1. HfSi2 (P6222): PBEsol (remark: without LO-TO splitting) ω_max(Γ) 354 cm⁻¹
2. F₄GeIn₂ (I4/mmm): MS0 directionally averaged hole effective mass (harmonic mean) 2.000 mₑ